Simulation summary

Formula  System  Theory  Remark  log10 of the rate constant from the adsorbed state in s⁻¹ at 250 °C
OH-terminated amorphous SiO2 (4.1 OH nm⁻²)  reaction O-H* + Hf(NMe2)4 → O-Hf(NMe2)3* + HNMe2 (Hf(NMe2)4 = tetrakis(dimethylamido)hafnium) at a full inhibitor layer of benzotriazole (bound by benzotriazole + OH* → C6H4N3* + H2O; 2.1 per nm²), less one molecule per cell,, 1.45 nm² supercell, gas pressure 10 Pa  transition-state theory on optB88-vdW//r2SCAN+rVV10  not checked against measurements; one patch of a glass that a learned potential made; the reference layer relaxed to a lower form; the slab has a lower form; with estimated vibrations  9.2
beta-Si3N4 (0001) with 6.0 OH and 6.0 NH groups per nm²  reaction EtOH → OEt* + H* (by O-H scission, opening one of the surface's Si-N bonds; EtOH = ethanol), 1.50 nm² supercell, gas pressure 10 Pa  transition-state theory on rev-vdW-DF2//r2SCAN+rVV10  this method missed its lab check on sticking probabilities; the slab has a lower form; with estimated vibrations  -8.1